DFT results

Compound & Theory & Remark & Calculated bandgap energy with band tails omitted [eV] \\
\hline
a-As$_{9}$Ge$_{21}$Se$_{22.4}$Te$_{47.6}$ & HSE06 & a learned potential made the glass & 1.477 \\
a-As$_{29}$S$_{53}$Si$_{18}$ & HSE06 & a learned potential made the glass & 2.916 \\